formula & space group & functional & largest local magnetic moment (spin contribution) [μ_B] \\
\hline
ScCrFeCoO6 & R3 & hybrid DFT (HSE06) & 3.999 \\